With rev-vdW-DF2, we obtain for N2(ads) on O-precovered Rh(111) with an O areal density of 9.9 × 10^14 cm⁻² (1.01 nm² cell) (remark: the search may have missed a lower arrangement of the layer) a N–N bond distance in the adsorbate of 1.10 Å. With rev-vdW-DF2, we obtain for adsorbed N2 on Cu(111) a N–N bond distance in the adsorbate of 1.10 Å.